Calculated properties

carbon (Fd-3m), substitutional In, charge +1, spin 1, about C3v symmetry, nucleus: In with 12 C at 1.88 to 2.59 Å, part of the defect, 1.93 Å from the atom with the most spin
functional: PBEsol on HSE06 geometries
remark: the isotropic part lacks core polarization
indium-115 isotropic HFC constant: -159 MHz
axial component of the ¹¹⁵In hyperfine tensor, (A∥ − a_iso)/2: -64.0 MHz

gallium nitride, defect pair of a Ca-for-Ga substitution and an In-for-Ga substitution, charge 0, spin 1/2, about C1 symmetry, nucleus: In with 4 N at 2.07 to 2.12 Å, part of the defect, 4.89 Å from the atom with the most spin
functional: r²SCAN on HSE06 geometries
remark: the isotropic part lacks core polarization
indium-115 isotropic HFC constant: -5.11 MHz
axial component of the ¹¹⁵In hyperfine tensor, (A∥ − a_iso)/2: 0.17 MHz

bixbyite indium oxide, defect pair of a N-for-O substitution and a Zn-for-In substitution, charge +2, spin 1, on the In site with 6 O at a mean 2.19 Å, about C1 symmetry, nucleus: In with 5 O at 2.10 to 2.17 Å, 3.35 Å from the atom with the most spin
functional: hybrid DFT (HSE06)
remark: the isotropic part lacks core polarization
indium-115 isotropic HFC constant: 13.2 MHz
axial component of the ¹¹⁵In hyperfine tensor, (A∥ − a_iso)/2: 2.94 MHz

zinc-blende InP (F-43m), Mn on In's site, charge -1, spin 5/2, about Td symmetry, nucleus: In with 4 P at 2.54 to 2.57 Å, 4.14 Å from the atom with the most spin, mean of 12 alike
functional: PBEsol on HSE06 geometries
remark: the isotropic part lacks core polarization
indium-115 isotropic HFC constant: 28.0 MHz
axial component of the ¹¹⁵In hyperfine tensor, (A∥ − a_iso)/2: 0.97 MHz